DFT results

When nickel-site magnesium (Mg_Ni) in 2H-barium nickelate (1 out of 6) is calculated with r²SCAN+rVV10, the cell spin magnetic moment is 2 μB and the maximum local spin moment is 0.176 μB.
We ran HISS on a (001)-oriented surface of Ru₂Co₃ (Immm) (12.6 Å slab) (remark: doubtful: the run may have ended in a false, metastable or unconverged electronic or spin state) and found that its mean density of states in a window of roughly ±0.2 eV centred on EF is 0.367 states/eV per atom and its spin polarization near the Fermi level is -18.64 %.
We ran DFT (PBEsol) on CsKMg₂Sb₂ (P4mm) and found that its atomic volume is 33.8 Å^3/atom.
When ScSbS₃ (P2₁/m) is calculated with PET-MAD-S 1.6+D3(BJ) (machine-learned potential), the enthalpy of formation is -1.30 eV per atom.
We ran MACE-MPA-0 (machine-learned potential) on scandium-site lithium (Li_Sc) in B1 scandium nitride (1 out of 16) and found that its energy of substitution is 4.64 eV.
We ran DFT (PBEsol) on the (110) surface of W6Ag (C2/m) (8.1 Å film) and found that its surface energy per unit area is 3.51 J/m2.
We ran DFT (PBEsol) on the (111) surface of Mg6Ga2N (Fm-3m) (19.8 Å film) and found that its surface energy per unit area is 0.76 J/m2.
We ran HSE06 hybrid DFT on a (100)-oriented surface of cobalt phosphoselenide (P2₁/c) (11.1 Å slab) and found that its ionization potential is 5.30 eV.
We ran HSE06 hybrid DFT on neutral hydrogen at an interstitial site (Hᵢ) in InGa₂Al₅N₈ (C222) (supercell of 32 atoms) and found that its calculated widest band gap in the vicinity of the Fermi level is 3.467 eV and its calculated E_gap (HOMO-LUMO) is 0.000 eV.
We ran r2SCAN meta-GGA on a (100)-oriented surface of TiMo₈ (C2/m) (18.0 Å slab) and found that its mean density of states in a window of roughly ±0.2 eV centred on EF is 0.613 states/eV per atom.
When Li substituting for Pd (site 1 of 3) in Ca3La3Pd4 (C2) (1 in 12) is calculated with r2SCAN meta-GGA, the mean density of states in a window of roughly ±0.4 eV centred on EF is 0.761 states/eV per atom.
When a neutral Hf vacancy in CrTiHfN3 (P3m1) (24-atom cell) is calculated with PBEsol+DMFT (remark: not the ground state), the largest persistent d-electron local moment in the paramagnet is 2.645 μB and the max. instantaneous d moment is 2.932 μB.